Calculated properties

According to HSE06, Hf incorporated on the Al sublattice next to Hf incorporated on the Al sublattice in alpha-alumina in R$\bar{3}$c (in its lowest form at each charge) (remark: the supercell may bias an open shell's anisotropy; not checked against measurements) has a P$_{min}$ (q = +1, E$_F$ at VBM), lowest principal value of the elastic dipole tensor P$_{ij}$ (P > 0 for expansion) of 31.6 eV, an elastic dipole P$_{mid}$ (intermediate eigenvalue, positive for outward expansion of the crystal), charge +1, E$_F$ = VBM of 35.5 eV and a highest principal component of the elastic dipole tensor, P$_{max}$ (charge state +1, Fermi level at the valence band maximum, positive for expansion of the host) of 35.5 eV.